Computed values

At the r2SCAN+rVV10 level, rhombohedral Mg₃MoO₆ in R3, no. 146 shows a least principal strain coefficient in a field along the polar axis of 0.9 pC/N, a largest coupling of a shear thickness vibration of 12.1 %, a largest transverse coefficient e31,f of a clamped film of 1.24 C/m² and a largest harvesting figure e31,f²/ε of 10.1 GPa.
At the PBEsol level, orthorhombic InAl₂N₃ in Cmc2₁, no. 36 shows a least principal strain coefficient in a field along the polar axis of -3.0 pC/N, a largest coupling of a shear thickness vibration of 7.1 %, a largest transverse coefficient e31,f of a clamped film of 1.14 C/m² and a largest harvesting figure e31,f²/ε of 11.8 GPa.
According to r2SCAN, orthorhombic CdBeS₂ in Pna2₁, no. 33 has a least principal strain coefficient in a field along the polar axis of -2.2 pC/N, a largest coupling of a shear thickness vibration of 1.4 %, a largest transverse coefficient e31,f of a clamped film of 0.30 C/m² and a largest harvesting figure e31,f²/ε of 1.1 GPa.
At the r2SCAN level, γ-bismuth tungstate shows a least principal strain coefficient in a field along the polar axis of -3.1 pC/N, a largest coupling of a shear thickness vibration of 42.9 %, a largest transverse coefficient e31,f of a clamped film of 2.44 C/m² and a largest harvesting figure e31,f²/ε of 15.0 GPa.